Computed values

Crystal, Symmetry, System, Method, Remark, Result
ordered Sc0.75In0.25N, P4/mmm, +0.5% [001] uniaxial strain, PBEsol on HSE06 bands+SOC, doubtful, electron mobility along the stress direction at room temperature 0.120 cm²/(V s); p-type carrier mobility at room temperature (orientational average) 175.9 cm²/(V s); hole mobility along the stress direction at room temperature 26.42 cm²/(V s); average hole mobility perpendicular to the stress at room temperature 250.6 cm²/(V s)
AlB3N4, Cm, -0.8% uniaxial strain along [100], PBEsol on HSE06 bands+SOC, -, electron mobility along the stress direction at room temperature 64.87 cm²/(V s)